Calculated properties

r²SCAN+rVV10 predicts that one HCl molecule on free-standing monolayer 1H-MoS2 with a vacancy of one Mo and all its six S neighbours (in its physisorption well) (remark: the molecule can also react with the sheet) has a largest sheet-atom displacement of 0.01 Å and a total spin magnetic moment of 6 μB.